Computed values

TaW3S2Se6 in Pmm2 by r²SCAN -> electronic density of states near the Fermi level (within about 0.4 eV) 0.302 states/eV per atom
HfZrSe2Te2 in Pm by HSE06+D3(BJ) -> electronic density of states near the Fermi level (within about 0.4 eV) 0.080 states/eV per atom
Ag5Al in Cm, Si substituting for Al, 1 in 6 by HSEsol -> electronic density of states near the Fermi level (within about 0.4 eV) 0.225 states/eV per atom
CaLaPdCu in F-43m by r2SCAN+SOC -> electronic density of states near the Fermi level (within about 0.4 eV) 0.614 states/eV per atom
FePdP in P4/nmm, As_P, on 1 of 8 sublattice sites by rev-vdW-DF2 -> electronic density of states near the Fermi level (within about 0.4 eV) 0.930 states/eV per atom, spin polarization around the Fermi energy -34.55 %, total magnetic moment per cell 4.565 μB, maximum atom-resolved spin moment 0.559 μB
Sc6MoAs2 in P-62m, Ta_Sc (12-fold site), on 1 of 18 sublattice sites by HSE -> electronic density of states near the Fermi level (within about 0.4 eV) 0.446 states/eV per atom
VMo3Ge5Si3 in Pm, Sn_Ge (site 1 of 5), on 1 of 10 sublattice sites by HSE -> electronic density of states near the Fermi level (within about 0.4 eV) 0.207 states/eV per atom
Rh in Fm-3m, substitutional vanadium, dopant: V, 12.5% by HSE -> electronic density of states near the Fermi level (within about 0.4 eV) 0.753 states/eV per atom
Mg5Pt4Zn4 in P-1 by r²SCAN -> electronic density of states near the Fermi level (within about 0.4 eV) 0.281 states/eV per atom
La6PSb5 in C2/m by HISS -> electronic density of states near the Fermi level (within about 0.4 eV) 0.084 states/eV per atom
Rh3Zn in I4/mmm, neutral Zn_Rh (site 1 of 2), 32-atom simulation cell by r2SCAN+D3(BJ)-ATM -> electronic density of states near the Fermi level (within about 0.4 eV) 0.845 states/eV per atom
SrCa2ZnN in Pmmm, C_N, on 1 of 6 sublattice sites by HSE -> electronic density of states near the Fermi level (within about 0.4 eV) 0.559 states/eV per atom
MoP2 in Cmc21, F_P (5-fold site), on 1 of 24 sublattice sites by vdW-DF3-opt2 -> electronic density of states near the Fermi level (within about 0.4 eV) 0.326 states/eV per atom
LaPd6Bi in P4/mmm, Si_Bi, on 1 of 4 sublattice sites by r²SCAN -> electronic density of states near the Fermi level (within about 0.4 eV) 0.339 states/eV per atom
TiCoAgAl in P4mm, neutral Al-on-Ag antisite, 32-atom cell by DFT-LDA -> electronic density of states near the Fermi level (within about 0.4 eV) 0.879 states/eV per atom, total magnetic moment per cell 0.000 μB, maximum atom-resolved spin moment 0.000 μB
CrRh3 in P-6m2 by r²SCAN -> electronic density of states near the Fermi level (within about 0.4 eV) 1.066 states/eV per atom
Mg4Pd5Cu in P4/mmm, Au_Pd (next to 4 Cu, 4 Mg and 6 Pd), on 1 of 20 sublattice sites by r2SCAN+D3(BJ)-ATM -> electronic density of states near the Fermi level (within about 0.4 eV) 0.288 states/eV per atom
Sr3Ni4Sb4 in I-42m by HSEsol -> electronic density of states near the Fermi level (within about 0.4 eV) 0.394 states/eV per atom
Hf3Co7Ni2 in C2/m by r²SCAN -> electronic density of states near the Fermi level (within about 0.4 eV) 0.804 states/eV per atom, spin polarization around the Fermi energy -40.85 %, maximum atom-resolved spin moment 1.539 μB
CaRhCu4 in F-43m, neutral V_Ca, 24-atom simulation cell by r²SCAN -> electronic density of states near the Fermi level (within about 0.4 eV) 0.411 states/eV per atom
Cu2Al3 in Fmmm by HSE -> electronic density of states near the Fermi level (within about 0.4 eV) 0.286 states/eV per atom
HfIrAl2 in Cmcm, Ru substituting for Ir, 1 in 8 by HSE -> electronic density of states near the Fermi level (within about 0.4 eV) 0.373 states/eV per atom
MgSc2Si2 in P4/mbm by GGA-PBEsol -> electronic density of states near the Fermi level (within about 0.4 eV) 0.406 states/eV per atom
InBi in P4/nmm, Re_In, on 1 of 16 sublattice sites by HSE (remark: doubtful: it relaxed to a cell whose proportions differ from the given one's by over 8%) -> electronic density of states near the Fermi level (within about 0.4 eV) 0.314 states/eV per atom
cubic perovskite BaRuO3 in Pm-3m by GGA-PBEsol -> electronic density of states near the Fermi level (within about 0.4 eV) 0.630 states/eV per atom, spin polarization around the Fermi energy 0.26 %, maximum atom-resolved spin moment 1.035 μB
MgNi2AuN in P4/mmm, Co substituting for Mg, 1 in 6 by GGA-PBEsol -> electronic density of states near the Fermi level (within about 0.4 eV) 0.756 states/eV per atom, spin polarization around the Fermi energy -10.82 %, total magnetic moment per cell 0.918 μB, maximum atom-resolved spin moment 0.779 μB
TiRh2Pd in P4/mmm, neutral V_Ti, 32-atom simulation cell by r2SCAN+SOC -> electronic density of states near the Fermi level (within about 0.4 eV) 0.895 states/eV per atom
La4Ni3Bi8 in P-4m2, Sn_Bi (site 2 of 4), on 1 of 16 sublattice sites by GGA-PBEsol -> electronic density of states near the Fermi level (within about 0.4 eV) 0.702 states/eV per atom
Rh5InAl4 in P4/mmm, Tl_Al (site 1 of 2), on 1 of 16 sublattice sites by HSE -> electronic density of states near the Fermi level (within about 0.4 eV) 0.197 states/eV per atom
La2PdCu3Zn4 in P-4m2, Co substituting for Cu (5-fold site), 1 in 12 by r²SCAN -> electronic density of states near the Fermi level (within about 0.4 eV) 0.637 states/eV per atom
HfZr2Cu in P4/mmm, neutral Cu_Zr, 32-atom simulation cell by HISS -> electronic density of states near the Fermi level (within about 0.4 eV) 0.678 states/eV per atom
Ba3Ag2 in R-3, La_Ba (14-fold site), on 1 of 18 sublattice sites by TM -> electronic density of states near the Fermi level (within about 0.4 eV) 1.071 states/eV per atom